Computed values

hybrid DFT (HSE06) predicts that Zn2Ge2P3Sb [No. 5] (-2.4% uniaxial strain along [010]) has a theoretical lowest direct bandgap of 1.389 eV, a strain-induced change in total energy of 3.320 meV/atom and an applied uniaxial stress (σ > 0 for tension) of -1.975 GPa. BEEF-vdW gives Hf3CN2 [No. 71] (on the lattice of Ti3CN2) an average DOS within approximately ±0.2 eV of the Fermi level of 0.218 states/eV per atom. PET-OMat-S (machine-learned potential) gives Ta2CN [No. 156] a volume per atom of 13.7 A^3/atom. DFT (PBEsol) predicts that Pt3Ge2 [No. 164] (on the lattice of Rh3Ge2) has a product of resistivity and electron mean free path along the c direction of 8.661 10⁻¹⁶ Ω m².